According to r2SCAN meta-GGA, CaGeO2(O2) [P2/c] has a net magnetic moment μ of 0.00 Bohr magnetons per atom.
At the spin-polarised G0W0@HSE06 level, Mg5VO6 [C2/m] (start: HSE06) shows a height of the lowest empty d state above the conduction band bottom from one-shot GW on top of HSE06 of 1.82 eV.
At the r2SCAN+rVV10 level, VBSeS3 [C2/m] shows a ΔEf of -0.64 eV/atom.
According to r2SCAN+U+rVV10, NdNi2SbO6 [P2_12_12_1] has a ΔEf of -2.04 eV/atom.